Calculated properties

Formula & Space group & System & Theory & Remark & Result \\
\hline
wurtzite AlN & P63mc & K on Al's site, net spin 0 μB at charge 0 and 1 μB at charge -1 & r2SCAN & the spin is unsure; may be a broken-symmetry spin state; the carrier changes its orbital on the way; such barriers missed their lab check, and real ones can be far lower & ΔE$_b$ for h⁺ capture (Marcus), initial charge state -1 0.17 eV \\
monoclinic HfO$_2$ & - & hafnium–oxygen divacancy (V$_{Hf}$–V$_{O}$), O site surrounded by 3 Hf atoms averaging 2.08 Å away, m$_{tot}$(q = +1) = 1 μB, m$_{tot}$(q = 0) = 0 μB & HSE06 & the carrier changes its orbital on the way; such barriers missed their lab check, and real ones can be far lower & Marcus barrier height for electron trapping at the defect with charge +1 1.15 eV \\